DFT results

When Nb on Hf's site next to a vacancy of O in monoclinic HfO2 (P21/c) (on the O site with 3 Hf neighbours at a mean 2.08 Å, net spin 1 μB at charge +2 and 0 μB at charge +1) is calculated with r2SCAN + one-dimensional multiphonon theory with HSE06 coupling (remark: other routes probably dominate; depends on where the coupling is taken; such values missed their lab check badly, and real capture can be far faster), the σn (direct multiphonon, 300 K, q = +2) is 7.1e-16 cm².